crystal; space group; case; method; remark; result
monoclinic HfSnO4; P2_1/c; -; DFT-PBEsol; -; cell volume per atom 12 Å^3/atom
rhombohedral InAlO3(11-20) surface; R3c; slab thickness = 7.8 Å; PBE+D3; -; electron affinity χ 5.0 eV
AuIn2AgSn; Amm2; -; DFT-PBEsol; -; E_form 0.0 eV atom⁻¹
orthorhombic CdHgZnTe3; Imm2; -; MACE-MPA-0 (machine-learned potential); -; B0 38 GPa
rhombohedral YSc3AlN5; R3m; -; AM05; -; computed HOMO-LUMO gap 0.028 eV
rhombohedral HfZr3N4; R-3m; neutral antisite zirconium on the hafnium sublattice, 32-atom host supercell; DFT-PBE; -; electronic DOS in a window of about ±0.4 eV centered on the Fermi energy 0.307 states/eV per atom
orthorhombic CdBi2O6; Pmn2_1; -; SCAN; doubtful: the gap is so narrow that the bands may be inverted; reciprocal of the direction-averaged inverse hole effective mass 2.497 m0
Ba3CaRu2O9; P-3m1; -; DFT-PBEsol; doubtful; electronic DOS in a window of about ±0.4 eV centered on the Fermi energy 0.561 states/eV per atom
trigonal ScInN2(11-20) surface; P3m1; slab thickness = 7.1 Å; DFT-PBEsol; -; electron affinity χ 3.3 eV
h-TiAl2(100) surface; -; slab thickness = 7.8 Å; r²SCAN+D3(BJ)-ATM; -; γ_surf 2.1 J/m2
trigonal W4Se5Te3; P3m1; neutral tellurium self-interstitial, 36-atom host supercell, chemical potentials taken from the elemental phases; PET-OMAD-S+D3(BJ) (machine-learned potential); doubtful: the cells may differ in a second way, such as a distortion that only some of them made, so their differences needn't come from the stated change; E_form 3.3 eV
Mn3Sn; P63/mmc; (0001) surface, 6.4 Å film; CHGNet 0.3.0 (machine-learned potential); -; γ_surf 1.1 J/m2
tetragonal Pb2HfTiO6; I4mm; copper incorporated on the lead sublattice, 1 out of 8; DFT (r2SCAN); -; "lattice parameter a 5.718 Å; c-axis length 8.167 Å; mean distance between the dopant and its 8 nearest neighbours 2.438 Å; change in average atomic volume -0.218 %"
Ta2AsP; Imm2; (010) surface, 3.4 Å film; PBE+SOC; -; electron affinity χ 4.8 eV
orthorhombic Hf2TiN3(001) surface; Immm; slab thickness = 18.7 Å; DFT-PBEsol; -; computed E_gap 0.0 eV
tetragonal cupric oxide; P4_2/mmc; neutral oxygen-site vacancy, 32-atom host supercell; DFT-PBEsol; -; "average outward relaxation of the first-neighbor shell around the defect -0.149 Å; largest displacement of a host atom 0.152 Å"
rhombohedral Pb3CdSSe3; R3m; neutral antisite lead on the sulfur sublattice, 32-atom host supercell, chemical potentials taken from the elemental phases; DFT-PBEsol; -; E_form 3.0 eV
monoclinic titanium tetrachloride; P2/c; -; PBE+D3(BJ); -; average distance from Ti to its 6 nearest neighbors 2.373 Å
SnSi3C4; P-43m; neutral C-on-Si antisite, 32-atom cell; DFT-PBE; -; "average outward relaxation of the first-neighbor shell around the defect -0.225 Å; largest displacement of a host atom 0.226 Å"
skippenite (Bi2Se2Te); R-3m; sheet, 3 layers; PBEsol+D3(BJ); -; electron affinity χ 4.7 eV
TaTi; Pm-3m; -; optB88-vdW; -; "electronic DOS in a window of about ±0.4 eV centered on the Fermi energy 1.808 states/eV per atom; alloy formation energy referenced to the Im-3m phases of tantalum and titanium 55.27 meV per atom"
orthorhombic Ba2ZnPBi; Ima2; -; PBE+D3; -; computed E_gap 0.3 eV
monoclinic Mg2Zn2SiGeS8; C2/m; neutral sulfur-site vacancy (next to 1 Mg, 1 Si and 2 Zn), 28-atom host supercell; DFT (r2SCAN); -; "average outward relaxation of the first-neighbor shell around the defect 0.662 Å; largest displacement of a host atom 1.734 Å"
rhombohedral Na2Li2TeSe; R3m; zinc incorporated on the sodium sublattice (next to 6 Li, 1 Se and 3 Te), 25% Zn-doped; DFT-PBEsol; -; "lattice parameter a 4.756 Å; c-axis length 22.08 Å; mean distance between the dopant and its 10 nearest neighbours 3.101 Å; change in average atomic volume -2.757 %"